First-principles data

Si₂(ads) → 2 Si(ads) on Mo(321)
functional: rev-vdW-DF2
remark: not checked against measurements; an adsorbate's atoms are at most weakly bonded to each other
energy change of the surface reaction, each species adsorbed on its own: -0.16 eV

gas-phase dissociative electron attachment e⁻ + Ta(NtBu)(NH2)3 → Ta(NH2)3⁻ + NtBu
functional: B2GP-PLYP-D3(BJ)//ωB97X-D3(BJ)
remark: not checked against measurements; spin-contaminated
thermochemical threshold at 0 K: 6.60 eV

Σ49 (9-14)[11-2] symmetric tilt grain boundary in fcc Cu
functional: DFT-PBEsol
remark: not checked against measurements
work of separation, W_sep: 2.96 J m⁻²

the gas-phase reaction IrBr3 + NH3 → IrBr2(NH2) + HBr
functional: transition-state theory on PBE0-D3(BJ)
remark: not checked against measurements; a ground state's spin is unsure; the products need a change of spin; the barrier from the reactants' complex may be much higher
log10 of the effective first-order rate constant in s⁻¹ for 100 Pa of coreactant at 200 °C: -0.2
log10 of the effective first-order rate constant in s⁻¹ for 100 Pa of coreactant at 300 °C: 0.4
log10 of the effective first-order rate constant in s⁻¹ for 100 Pa of coreactant at 400 °C: 0.8

Σ11 [11̄0](332) symmetrical tilt grain boundary in fcc silver
functional: DFT (r2SCAN)
r_max of interstitial sites (site centre to nearest nucleus): 2.32 Å

zinc-blende GaAs (No. 216), beryllium atom occupying a gallium lattice site, charge -1, no free-carrier scattering, 1e20 defects/cm³
functional: HSE06 (partly with r2SCAN force constants) + T-matrix and Boltzmann transport
remark: the same calculation in r2SCAN missed its lab check on dopants that give free carriers; the defect's scattering is probably a little low
mean phonon relaxation rate due to defect scattering at 0.5 THz: 0.0090 ns⁻¹
mean phonon relaxation rate due to defect scattering at 1 THz: 0.16 ns⁻¹
mean phonon relaxation rate due to defect scattering at 1.5 THz: 1.1 ns⁻¹
mean phonon relaxation rate due to defect scattering at 2 THz: 6.8 ns⁻¹
mean phonon relaxation rate due to defect scattering at 3 THz: 56 ns⁻¹
mean phonon relaxation rate due to defect scattering at 4 THz: 48 ns⁻¹

the reaction CH3N* → CH3* + N* on Co(0001)
functional: harmonic transition-state theory on optB88-vdW//rev-vdW-DF2
remark: the same calculation in rev-vdW-DF2 missed its lab check on barriers
log10(kf/s⁻¹) at 200 °C: -2.7
log10(kf/s⁻¹) at 300 °C: 0.1
log10(kf/s⁻¹) at 400 °C: 2.0
log10 of the reverse rate constant in s⁻¹ at 300 °C, per site at unit coverages: 1.1

monolayer SnSe₂ on monolayer GaSe in antiparallel AbbA AcB stacking, sites lettered from the bottom, anions in capitals, strained to a common lattice
functional: rev-vdW-DF2
remark: not checked against measurements; sensitive to the choice of valence shells
relative energy ΔE referenced to AbbA BaC stacking: 72.66 meV per unit cell
d_int (distance between the layers' facing atomic planes): 3.816 Å

AlBrI⁺ + Br + 2e⁻ channel in electron ionization of gaseous AlBr₂I
functional: CCSD(T)//ωB97X-D3(BJ)
remark: not checked against measurements
thermochemical threshold at 0 K: 11.49 eV

zinc-blende AlSb, indium atom occupying an aluminum lattice site, neutral
functional: DFT (r2SCAN)
interatomic separation r(In-Sb) for the 4 Sb atoms closest to In: 2.80 Å
In–Sb bond-stretching force constant (4 nearest Sb neighbours): 5.1 eV/Å²

monoclinic (P21/c) Hf0.5Zr0.5O2 with La on 3.12% of the cation sites and F on 1.56% of the anion sites, stress-free, one quasi-random Zr16Hf15LaO63F cell
functional: r2SCAN+rVV10
average Bader charge per La atom: 2.16 e
average Bader charge per Hf atom: 2.72 e
average Bader charge per Zr atom: 2.68 e
average Bader charge per O atom: -1.35 e
average Bader charge per F atom: -0.80 e

a-InGaZnO (In:Ga:Zn = 1:2:1), In atom (bonded to 5 O; 1.80 Å from the defect) at an O vacancy (charge +2; the missing O was bonded to 1 In and 2 Ga; nearest metals In at 1.8 Å, Ga at 1.9 Å, Ga at 2.2 Å, Ga at 3.5 Å and Zn at 3.7 Å)
functional: HSE06 on r2SCAN geometries
remark: such values missed their lab check, which had only other elements; a learned potential made the glass; includes a lasting rearrangement of the glass
¹¹⁵In quadrupolar coupling constant C_Q: 170 MHz